Simulation summary

Within r2SCAN+SOC, the point defect Pt_{Pd} (site 1 of 4) in NbPd9Ag2 (P4/mmm) (on 1 of 18 sublattice sites) (remark: doubtful: it includes the strain energy of another functional's geometry) is found to have a substitutional energy of -0.35 eV.

Within DFT-PBEsol, a neutral B interstitial in Nb5Si4 (P63/mcm) (36-atom cell, Nb-rich) is found to have a defect formation enthalpy ΔHf of 1.96 eV.

Ag5Al (Cmmm) was studied in DFT-HSE06, where its theoretical VBM–CBM gap equals 0.00 eV.

Within DFT-r2SCAN, Cd2ZnSeTe2 (Cm) is found to have a direction-averaged hole mass mh (harmonic mean) of 0.227 m_0.

Cs4BeAsP (R3m) was studied in DFT-r2SCAN, where its average electron effective mass equals 0.35 m_0.

Within DFT-PBEsol, VPt2Ni (F222) is found to have a volume of 13.3 Å³/atom.

The (110) surface of MgSc3Ni2 (P4/mmm) (6.7 Å film) was studied in DFT-r2SCAN (remark: doubtful), where its mean density of states in a window of roughly ±0.2 eV centred on EF equals 0.719 states/eV per atom.

Ta3Co8Sn (R3m) was studied in PET-OMat-S (machine-learned potential), where its formation energy per atom equals -0.16 eV atom⁻¹.

Within r2SCAN+SOC, the neutral point defect Sr_{Pt} (4-fold site) in Sr2Pt4Si3 (C2) (36-atom supercell) (remark: doubtful: the cells may differ in a second way, such as a distortion that only some of them made, so their differences needn't come from the stated change) is found to have a mean density of states in a window of roughly ±0.4 eV centred on EF of 0.428 states/eV per atom.

orthorhombic perovskite ZnGeO3 was studied in HSEsol, where its theoretical maximum bandgap in the neighbourhood of the Fermi energy equals 4.231 eV and its theoretical electronic gap between occupied and empty levels equals 4.231 eV.

Within DFT-r2SCAN, the (010) surface plane of Ni6GaAl5 (Cmmm) (12.2 Å thick layer) is found to have a mean density of states in a window of roughly ±0.2 eV centred on EF of 0.441 states/eV per atom.

Within DFT-HSE06, Ag substituting for Zn (site 2 of 3) in Zn2SiO4-V (Imma) (1 in 8) is found to have a theoretical maximum bandgap in the neighbourhood of the Fermi energy of 1.793 eV, a theoretical electronic gap between occupied and empty levels of 1.793 eV, a net spin magnetic moment per cell of 1 μB and a maximum site-projected spin moment of 0.508 μB. As measured, undoped Zn2SiO4 (willemite, R-3) has a band gap of 5.4 eV.